DFT results

Formula, Symmetry, Method, VB1–VB2 splitting [eV]
C13H9BrF3N, P21/m, r2SCAN+rVV10, 0.17
copper niobium vanadium selenide (Cu15Nb2V3Se20), No. 111, r²SCAN, 0.00
strontium calcium cadmium arsenide (SrCaCdAs2), No. 36, r2SCAN+rVV10, 0.00
Bi7Ti4TaO21, C2, r²SCAN, 0.00